Computed values

Formula  Case  Functional  Remark  Stable charge across the gap of Ge [e]
a Ge dangling bond (backed by three O) with added H near the interface of GeO2 on Ge(110)  2.0 Å into the amorphous GeO2 from interface 2  r2SCAN  one site in one model; shallow levels aren't counted; a lower structure may be missing  0.00